Calculated properties

| crystal | space group | system | theory | remark | result |
|---|---|---|---|---|---|
| Li2PdGa | F-43m | - | PBEsol+DMFT | - | maximum long-time d-shell magnetic moment in the paramagnetic phase 0.015 μ_B; highest instantaneous on-site magnetic moment of the d electrons 0.639 μ_B; effective mass enhancement 1.005 |
| ScZrRhCu | F-43m | - | PBEsol+DMFT | - | maximum long-time d-shell magnetic moment in the paramagnetic phase 0.041 μ_B; highest instantaneous on-site magnetic moment of the d electrons 1.219 μ_B; effective mass enhancement 1.019 |
| Mn3Si | Pm-3n | - | PBEsol+DMFT | - | maximum long-time d-shell magnetic moment in the paramagnetic phase 0.735 μ_B; highest instantaneous on-site magnetic moment of the d electrons 2.072 μ_B; effective mass enhancement 1.848 |
| L12 FePt3 | - | (001) in-plane biaxial strain of -1.6% | PBEsol+DMFT | not the ground state | maximum long-time d-shell magnetic moment in the paramagnetic phase 2.882 μ_B; highest instantaneous on-site magnetic moment of the d electrons 3.025 μ_B |
| TaNi2Al3 | P4/mmm | - | PBEsol+DMFT | - | maximum long-time d-shell magnetic moment in the paramagnetic phase 0.040 μ_B; highest instantaneous on-site magnetic moment of the d electrons 0.924 μ_B; effective mass enhancement 1.091 |
| TiSi2C3 | P63mc | - | PBEsol+DMFT | - | maximum long-time d-shell magnetic moment in the paramagnetic phase 0.000 μ_B; highest instantaneous on-site magnetic moment of the d electrons 1.464 μ_B |
| L10 MnPd | P4/mmm | - | PBEsol+DMFT | not the ground state | maximum long-time d-shell magnetic moment in the paramagnetic phase 3.986 μ_B; highest instantaneous on-site magnetic moment of the d electrons 4.063 μ_B |
| Sr2CrO2Cl2 | I4/mmm | - | PBEsol+DMFT | not the ground state | maximum long-time d-shell magnetic moment in the paramagnetic phase 3.844 μ_B; highest instantaneous on-site magnetic moment of the d electrons 3.907 μ_B |
| PtNi3S6 | R3 | - | PBEsol+DMFT | - | maximum long-time d-shell magnetic moment in the paramagnetic phase 0.212 μ_B; highest instantaneous on-site magnetic moment of the d electrons 1.069 μ_B; effective mass enhancement 1.271 |
| BaTiAs2 | P6_3/mmc | - | PBEsol+DMFT | - | maximum long-time d-shell magnetic moment in the paramagnetic phase 0.028 μ_B; highest instantaneous on-site magnetic moment of the d electrons 1.492 μ_B; effective mass enhancement 1.094 |
| Ti6GaN | R-3 | - | PBEsol+DMFT | - | maximum long-time d-shell magnetic moment in the paramagnetic phase 0.190 μ_B; highest instantaneous on-site magnetic moment of the d electrons 1.633 μ_B; effective mass enhancement 1.272 |
| La2TiTe | R-3m | - | PBEsol+DMFT | not the ground state | maximum long-time d-shell magnetic moment in the paramagnetic phase 1.803 μ_B; highest instantaneous on-site magnetic moment of the d electrons 2.188 μ_B; effective mass enhancement 3.042 |